[PBEsol on HSE06 geometries] MgO (space group Fm-3m), F on O's site next to Sc on Mg's site, charge 0, spin 1, about Cs symmetry, nucleus: Sc with 5 O at 2.19 to 2.26 Å and 1 F at 2.34 Å, part of the defect and with the most spin (remark: the ground state is unsure; not a gapped ground state in this method): N↑ − N↓ in the atom's Voronoi cell = 0.794 electrons
[r2SCAN] amorphous In-Ga-O with In:Ga = 1:2, O atom (bonded to 3 Ga; 3.66 Å from the defect) (the higher in shift of 2 such) at interstitial H (charge -1; as a hydroxyl; nearest metals Ga at 2.4 Å, Ga at 2.4 Å, Ga at 2.5 Å, Ga at 2.7 Å and In at 2.9 Å) (remark: not checked against measurements; a learned potential made the glass; metals trap two of the electrons, and in HSE06 such forms are almost never as stable as charge +1; includes a lasting rearrangement of the glass; without the cell's charged background, about 0.2 eV higher per unit of positive charge; with the core hole its sign may differ): initial-state O 1s binding energy relative to the average for oxygen in the defect-free film = 1.12 eV, O 1s BE shift (initial state only, same atom, defective minus pristine) = 0.25 eV
[r2SCAN+rVV10//rev-vdW-DF2] hfac adsorbed on Al/Cu-terminated η2-CuAl(001) (axes b < c < a), hfac: hexafluoroacetylacetonate (remark: the same calculation in rev-vdW-DF2 missed its lab check; some starts fell apart, so it may be short-lived): formation energy referenced to gas-phase H2O, CH4, HF and H2 = 7.36 eV
[r2SCAN] an extra O atom in amorphous Ru46W28N26, in one cell, at the highest saddle of the easiest endless path, with nearby atoms W 1.95, Ru 1.98, Ru 2.00 Å away, without zero-point energy (remark: not checked against measurements; for H in metallic glasses such barriers are mostly above the measured ones; a learned potential made the glass): activation energy for permeation per atom relative to triplet O2 gas = -0.18 eV